Simulation summary

HSE06@PBE predicts that monoclinic ordered MgZn₂In₁.₅Ga₀.₅O₆ (Pm) has a calculated band gap of 2.42 eV. r²SCAN+rVV10 predicts that a nanosheet of monoclinic CrNbS₅ (P2₁/m) (1L) has a magnetic moment of 0.36 μB/atom. r²SCAN gives tetragonal La₂Sb (I4/mmm) a density of states within about 0.2 eV of the Fermi level of 1.250 states/eV per atom. WC gives a (112̄0)-oriented surface of trigonal Al₂O₆PbZr (P3̄m1) (3.4-Å-thick slab) an ionization potential of 5.06 eV.